DFT results

[DFT-r2SCAN] non-crystalline InGaZnO4 formed by cooling at 270 kelvin per picosecond, Zn atom (bonded to 4 O; 3.64 Å from the defect) at an O vacancy (charge 0; the missing O was bonded to 2 In and 1 Ga; nearest metals Ga at 1.7 Å, In at 2.0 Å, In at 2.5 Å, Zn at 2.9 Å and In at 3.0 Å) (remark: such values missed their lab check; a learned potential made the glass): ⁶⁷Zn quadrupolar coupling constant C_Q = 43.5 MHz, ηQ = 0.75